Calculated properties

At the rev-vdW-DF2 level, the reaction Ti(CH3CH(CH3)OH)(CH3CH(CH3)O)3(NH2)* → Ti(CH3CH(CH3)O)3(NH2)* + CH3CH(CH3)OH* on N/Ti-terminated TiN(100) shows a Ti-O distance in the transition state (breaking bond) of 3.39 Å, a magnitude of the transition state's imaginary frequency (rigid slab) of 46 cm-1, a net Bader charge on the adsorbate in the transition state of -0.62 e and a zero-point correction to the forward barrier of -0.04 eV.